Simulation summary

Ba2CuGe3 (space group Fmmm) was studied in r²SCAN, where its field gradient Vzz (Cu) equals 5.87 ×10²¹ V/m², its field gradient's asymmetry (Cu) equals 0.02, its quadrupole coupling size (Cu) equals 31.2 MHz and its highest NQR line (Cu) equals 15.6 MHz.

Within r2SCAN+rVV10, tetragonal RbGaN4H8 (space group P4/n, No. 85) is found to have a field gradient Vzz (Rb) of -0.138 ×10²¹ V/m², a field gradient's asymmetry (Rb) of 0.00, a quadrupole coupling size (Rb) of 0.446 MHz, a highest NQR line (Rb) of 0.223 MHz, a field gradient Vzz (Ga) of -1.53 ×10²¹ V/m² and a field gradient's asymmetry (Ga) of 0.00.